{"formula": "amorphous Ga-Zn oxide (Ga:Zn = 1:1)", "case": "Ga atom (with a share of the trapped electrons; neighbours O at 1.85, 1.87 and 2.02 Å; nearest metal Ga at 2.55 Å; 1.7 Å from the defect) at an O vacancy (charge 0; the missing O was bonded to 2 Ga and 1 Zn; nearest metals Ga at 1.5 Å, Ga at 1.7 Å, Ga at 3.5 Å, Ga at 3.6 Å and Zn at 3.6 Å)", "xc": "r2SCAN", "remark": "such values missed their lab check; a learned potential made the glass; includes a lasting rearrangement of the glass", "quadrupole interaction constant C_Q of the ⁷¹Ga nucleus [MHz]": 19.9, "asymmetry ηQ of the quadrupole coupling tensor": 0.52}